Simulation summary

| Crystal | Space group | Case | Method | Result |
|---|---|---|---|---|
| Tl2Pb2Se3 | No. 2 | antimony-on-lead substitution (Sb(Pb)), 1 in 8 | DFT-HSE06 | computed widest gap near the Fermi level 0.311 eV; computed gap between filled and empty levels 0.000 eV |
| YSc3Al2N6 | P-3m1 | neutral Y vacancy, 48-atom cell | DFT-r2SCAN | mean outward shift of the defect site's first shell of neighbours 0.078 Å; largest shift of a host atom 0.110 Å |
| La3NOS2 | No. 12 | (110) slab, 7.8 Å film | N12 | ionization energy 3.66 eV |
| Pt2SSe3 | - | neutral missing platinum atom (v(Pt)) (next to 2 S and 4 Se) in a sheet, 24-atom cell | DFT-r2SCAN | electron affinity 5.04 eV |